{"compound": "clean GaN(10-10) slab", "system": "surface Ga atom (bonded to H and 3 N; 0.1 Å below the adsorbate-free surface's top heavy atom) beside reacted B2H6 (rearranged), coverage 1.01 × 10¹⁴ cm⁻²", "method": "HSE06 ΔSCF on r2SCAN+rVV10 geometries", "remark": "its lab check passed, but had no case like this; other products may be lower", "core-level Ga 2p3/2 binding-energy shift (relative to the substrate's own line) [eV]": 0.96}
{"compound": "clean GaAs(110) slab", "system": "surface Ga atom (bonded to 3 As, and to O of the adsorbate; 0.5 Å below the adsorbate-free surface's top heavy atom) beside intact adsorbed H2O2, coverage 0.74 × 10¹⁴ cm⁻²", "method": "r2SCAN ΔSCF on r2SCAN+rVV10 geometries", "remark": "its lab check passed, but had no case like this; at best metastable, as a reacted form is lower", "core-level Ga 2p3/2 binding-energy shift (relative to the substrate's own line) [eV]": 0.21, "initial-state part of the Ga 2p3/2 shift (relative to the substrate's own line) [eV]": -0.13, "final-state (screening) part of the Ga 2p3/2 shift (relative to the substrate's own line) [eV]": 0.34}
{"compound": "clean In0.5Ga0.5As(110) slab", "system": "surface Ga atom (bonded to 3 As, and to O of the adsorbate; 0.6 Å below the adsorbate-free surface's top heavy atom) beside intact adsorbed H2O2, coverage 0.69 × 10¹⁴ cm⁻²", "method": "PBEsol ΔSCF on r2SCAN+rVV10 geometries", "remark": "its lab check passed, but had no case like this; the alloy is an ordered stand-in; at best metastable, as a reacted form is lower", "core-level Ga 2p3/2 binding-energy shift (relative to the substrate's own line) [eV]": 0.13}
{"compound": "hydroxylated β-Ga2O3(010), with 5.8 terminal OH and 5.8 bridging OH per nm²", "system": "surface Ga atom (bonded to 5 O, and to N of the adsorbate; 1.7 Å below the adsorbate-free surface's top heavy atom) beside the adsorbed product of the step O-H* + Zr(NMe2)4 → O-Zr(NMe2)3* + HNMe2, coverage 0.73 per nm²", "method": "PBEsol ΔSCF on r2SCAN+rVV10 geometries", "remark": "its lab check passed, but had no case like this; the product may have lower forms", "core-level Ga 2p3/2 binding-energy shift (relative to the substrate's own line) [eV]": -0.42}